The etch step *WO + *Cl → WOCl(g) (the W is an adatom, and takes Cl from the terrace) on W(110) with its terrace covered by 0.9 Cl per nm² (cell area 1.13 nm²) was studied in r2SCAN+rVV10 (remark: the saddle may be that of another motion), where its interatomic W-Cl distance in the activated complex (bond made by the reaction) equals 3.24 angstrom and its lower-bound estimate of the imaginary harmonic frequency at the transition state equals 55 cm^-1.